Computed values

HSE06-D3(BJ)//r2SCAN+rVV10 predicts that the reaction Si-H* + aniline → Si-NHPh* + H2 on 2×1-reconstructed Si(100) with both atoms of each dimer terminated by one H apiece (lateral cell area: 1.18 nm²) (remark: r2SCAN+rVV10 missed its lab check on barriers; a lower path may exist) has an E_TS − E_IS, with the adsorbed state as initial state (IS) of 1.65 eV and a transition-state energy referenced to the reactants at infinite separation of 1.17 eV.
HSE06-D3(BJ)//r2SCAN+rVV10 with a ωB97M-V cluster correction gives the etch step (*C)3SiH + HF(g) → (*C)2SiHF + *CH (HF breaking the Si-C back bond) on 4H-SiC(0001), with one H on each top Si atom (0.98 nm² cell) (remark: r2SCAN+rVV10 missed its lab check on barriers; on the hexagonally stacked one of this polytype's two terraces) an E(TS) − E(adsorbed reactants) of 2.40 eV, a ΔE‡ measured from the separated reactants of 2.30 eV and a reverse barrier of 1.75 eV.
r2SCAN+rVV10 gives the reaction O-H* + CCTBA → O-Co2(CO)6(C6H10·H)* (CCTBA = dicobalt hexacarbonyl tert-butylacetylene) on amorphous SiO2 film surface with an areal OH density of 4.1/nm² (lateral cell area: 1.45 nm²) (remark: this method missed its lab check on barriers; one patch of a glass that a learned potential made; the adsorbed and transition states count from slightly different forms of the surface; the reference surface relaxed to a lower form; the slab has a lower form) an E_TS − E_IS, with the adsorbed state as initial state (IS) of 1.46 eV.
rev-vdW-DF2//r2SCAN+rVV10 predicts that the reaction BH* → B* + H* (decomposition of an adsorbed fragment; the group's H moves to a surface Si atom that is two bonds from its site) bridging the two atoms of one dimer (Si and Si) on otherwise clean 2×1 surface of fully strained Si0.5Ge0.5(001) on Si, in-plane strain −2.0% (2.36 nm² slab cell) (remark: r2SCAN+rVV10 missed its lab check on barriers; one random arrangement of the alloy) has a barrier height of 1.55 eV and a reverse barrier of 0.95 eV.
rev-vdW-DF2//r2SCAN+rVV10 gives the etch step (*N)2(*NH)Si(OH) + HF(g) → (*N)2SiF(OH)···*NH2 (HF adding across the Si-N back bond (to *NH), with a neighbouring group of the surface as the proton's relay) on (0001)-oriented β-Si3N4 covered by OH and NH species at respective areal densities of 6.0 and 6.0 per nm² (periodic slab with a lateral area of 1.50 nm²) (remark: r2SCAN+rVV10 missed its lab check on barriers; the surface is metastable, as it has a lower form) an E(TS) − E(adsorbed reactants) of 1.04 eV, a ΔE‡ measured from the separated reactants of 0.53 eV and a reverse barrier of 0.14 eV.
rev-vdW-DF2//r2SCAN+rVV10 gives the reaction Ru(dmbd)(CO)3 → Ru(dmbd)(CO)2* + CO* (Ru(dmbd)(CO)3 = tricarbonyl(2,3-dimethylbutadiene)ruthenium) on Ru(0001), with a quarter layer of O in hcp hollows (2×2) (1.01 nm² cell) (remark: r2SCAN+rVV10 missed its lab check on barriers) an E_TS − E_IS, with the adsorbed state as initial state (IS) of 0.36 eV and a transition-state energy referenced to the reactants at infinite separation of -2.73 eV.
r2SCAN+rVV10 gives the reaction Hf(NMe2)4 → C8H23HfN4* + H* (by C-H scission, on the surface's metal atoms; Hf(NMe2)4 = tetrakis(dimethylamido)hafnium) at a full inhibitor layer of butanethiol (bound by BuSH → C4H9S* + ½ H2; 5.6 per nm²) on bare (100) face of TiN (lateral cell area: 1.78 nm²) (remark: not checked against measurements; from a constrained structure, not a true saddle; its electronic state is in doubt; the inhibitors move aside, over an unknown barrier; the reference layer relaxed to a lower form) an E_TS − E_IS, with the adsorbed state as initial state (IS) of 5.52 eV.
ωB97M-V//r2SCAN+rVV10 predicts that the reaction C2H5S* + H* → EtSH at a full inhibitor layer of ethanethiol (bound by EtSH + OH* → C2H5S* + H2O; 3.3 per nm²) on amorphous HfO2 film surface with an areal OH density of 6.7/nm² (lateral cell area: 1.19 nm²) (remark: r2SCAN+rVV10 missed its lab check on layers' densities and losses; one patch of a glass that a learned potential made; the reference surface relaxed to a lower form) has an activation energy E_a of 0.94 eV, a reaction energy excluding product desorption of 0.89 eV, a reaction energy including product desorption of 2.44 eV and a product desorption energy of 1.54 eV.
r2SCAN+rVV10 gives the reaction SiMe2(NMe2)2 → SiMe2(NMe2)* + NMe2* (SiMe2(NMe2)2 = bis(dimethylamino)dimethylsilane) on hydroxylated monoclinic ZrO2(-111), with 4.5 bridging OH per nm² (1.33 nm² cell) (remark: this method missed its lab check on barriers; a lower path may exist; includes a rearrangement of the surface) an E_TS − E_IS, with the adsorbed state as initial state (IS) of 1.72 eV.
rev-vdW-DF2//r2SCAN+rVV10 gives the reaction Ge2H6(g) → Ge2H5* + H* (dissociative adsorption) at the two atoms of one dimer (bare Ge and bare Ge) on clean Ge(001)-2×1 (2.56 nm² cell) (remark: r2SCAN+rVV10 missed its lab check on barriers) a surface reaction barrier from the adsorbed reactant, E_act of 0.62 eV, an apparent barrier referenced to separated reactants of 0.11 eV, a reverse barrier of 1.70 eV and an overall energy barrier (largest rise from any state to a later one) of 0.62 eV.
r2SCAN+rVV10 gives the reaction H* + H* → H2(g) (recombinative desorption) at two neighbouring top atoms (Ga-H and Ga-H) on H-covered GaN(0001), strained by +3.0% in its plane (3/4 ML H, 1.11 nm² supercell) (remark: this method missed its lab check on barriers) a barrier height of 2.46 eV and an activation energy of the reverse reaction starting from the adsorbed products of 0.33 eV.